First-principles data

PBE+D3(BJ) gives rhombohedral HgZnSeTe (R3m, no. 160) a formation enthalpy of -0.2 eV atom⁻¹.
PW91 predicts that tetragonal Ni2SeO (P4/mmm, no. 123) (remark: doubtful) has a formation enthalpy of 0.0 eV atom⁻¹.
GGA-PBEsol predicts that cubic ZnInGe (F-43m, no. 216) has a formation enthalpy of 0.2 eV atom⁻¹.
LAK predicts that SrGaAl2As (P3m1) (remark: doubtful: it includes the strain energy of another functional's geometry) has a formation enthalpy of -0.4 eV atom⁻¹.